DFT results

Q: What does r2SCAN+rVV10 give for monoclinic AuMoTe4 (P2_1) (spin-restricted)?
A: The density is 8.00 g/cm³, the cohesive energy is 3.42 eV/atom and the states at Fermi level is 0.267 per eV per atom.

Task: estimate the r2SCAN+U result for tetragonal VO2 (vanadium dioxide) (I4/m).
Answer: density 4.05 g/cm³
As measured, VO2 (P21/c) has a density of 4.65 g/cm³.